crystal, system, theory, remark, work function of the uncoated surface [eV]
pristine Cu(100), "ordered monolayer of the alcohol C18H38O (R-OH → RO* + ½ H2, R = octadecyl), 4.51 molecules per nm², 2 per cell", optB88-vdW on rev-vdW-DF2 geometries, not checked against measurements; noisy by about 0.05 eV, 4.83